Calculations on the (10-13) surface of LaPd2In [P63/mmc] with the study of adsorption in HSE06+D4 (starting from r²SCAN's structures) yield a H* adsorption energy ΔE_ads (hybrid DFT, HSE06+D4) of -0.67 eV, a S* adsorption energy ΔE_ads (hybrid DFT, HSE06+D4) of -2.83 eV and a ΔE_H* − ΔE_S* at the HSE06-D4 level of 2.16 eV.

Calculations on the (100) facet of tetragonal Ge2 Li1 Ni4 [P4_2/mnm] with the study of adsorption in HSE06+D4 (starting from r²SCAN's structures) yield a H* adsorption energy ΔE_ads (hybrid DFT, HSE06+D4) of -0.79 eV, a HSE06-D4 adsorption energy of CH3 of 0.15 eV and a HSE06-D4 adsorption energy of H relative to that of CH3 of -0.94 eV.

With the study of adsorption in HSE06+D4 (starting from r²SCAN's structures), we obtain for the (211) facet of tetragonal dichromium boride a H* adsorption energy ΔE_ads (hybrid DFT, HSE06+D4) of -1.28 eV, a N* adsorption energy ΔE_ads (hybrid DFT, HSE06+D4) of -2.40 eV and a ΔE_H* − ΔE_N* at the HSE06-D4 level of 1.12 eV.

With the study of adsorption in HSE06+D4 (starting from r²SCAN's structures), we obtain for the (110) facet of tetragonal N1 Zr2 [P4_2/mnm] a H* adsorption energy ΔE_ads (hybrid DFT, HSE06+D4) of -1.30 eV, a Cl* adsorption energy ΔE_ads (hybrid DFT, HSE06+D4) of -3.49 eV and a ΔE_H* − ΔE_Cl* at the HSE06-D4 level of 2.19 eV.

With the study of adsorption in HSE06+D4 (starting from r²SCAN's structures), we obtain for the (0001) facet of hexagonal Bi2 O9 Si3 [P6_3/m] a H* adsorption energy ΔE_ads (hybrid DFT, HSE06+D4) of 0.57 eV.

Calculations on the (10-14) facet of rhombohedral B2 Fe1 In1 O6 [R-3] with the study of adsorption in HSE06+D4 (starting from r²SCAN's structures) yield a H* adsorption energy ΔE_ads (hybrid DFT, HSE06+D4) of -0.98 eV.

Calculations on the (110) surface of LiPdIn2 [Fm-3m] with the study of adsorption in HSE06+D4 (starting from r²SCAN's structures) yield a H* adsorption energy ΔE_ads (hybrid DFT, HSE06+D4) of 0.01 eV, a S* adsorption energy ΔE_ads (hybrid DFT, HSE06+D4) of -1.91 eV and a ΔE_H* − ΔE_S* at the HSE06-D4 level of 1.92 eV.

Calculations on the (011) facet of monoclinic Ga1 La1 Te2 [P2_1/m] with the study of adsorption in HSE06+D4 (starting from r²SCAN's structures) yield a H* adsorption energy ΔE_ads (hybrid DFT, HSE06+D4) of 0.50 eV.